Computed values

At the LAK on r²SCAN geometries level, an O atom (bonded to 2 Ga and 1 Zn at 1.84 to 2.03 Å) in InGaZnO4 (amorphous) (quenched, defect-free, sample ID 8) (remark: such values missed their lab check; a learned potential made the glass) shows a C_Q(¹⁷O) of -3.30 MHz.